CaS2O7 (space group P21/c)
functional: HSE
theoretical least direct gap: 7.75 eV

Ag₂CdSnTe₃S (space group No. 8)
functional: r2SCAN+rVV10
theoretical least direct gap: 0.27 eV

parakeldyshite (Na2ZrSi2O7) (space group P-1)
functional: r²SCAN
theoretical least direct gap: 5.43 eV

MgGa₂SiN₄ (space group No. 31)
functional: HSE
theoretical least direct gap: 4.53 eV
theoretical band gap with spin-orbit coupling: 4.44 eV

AgTaWO₆ (space group No. 146)
functional: HSE
theoretical least direct gap: 3.21 eV

CaVSiO₅ (space group No. 14)
functional: HSE
theoretical least direct gap: 2.89 eV
density: 3.65 g/cm³
energy above competing phases: 5 meV/atom

La₃Ga₅SnO₁₄ (space group No. 150)
functional: HSE
theoretical least direct gap: 5.31 eV
lab value: band gap 4.6 eV (langasite family)

cubic AlP
functional: HSE
theoretical least direct gap: 4.16 eV
lab value: smallest direct gap 3.6 eV (298 K)